Computed values

Crystal; Symmetry; Case; Method; Remark; Typical nearest-neighbor distance d(Si–Si) [Å]; Typical interatomic distance from silicon to the closest titanium atom [Å]; Typical nearest-neighbor distance d(Ti–Ti) [Å]
SiTi; Pnma, orthorhombic; vacancies created by randomly removing Si atoms, 6.2 per 100 lattice sites, or 12% of the Si sites, begun with parallel moments; DFT (PBEsol); relaxed without spin; 2.37; 2.53; 3.12